CuPtTi in I4mm, tetragonal; r2SCAN meta-GGA; mean Bader basin volume (Ti): 9.3 Å³; mean Bader basin volume (Pt): 20.7 Å³; mean Bader basin volume (Cu): 13.1 Å³
Ag3Ga in Pmmn; r2SCAN meta-GGA; mean Bader basin volume (Ag): 17.4 Å³; mean Bader basin volume (Ga): 15.5 Å³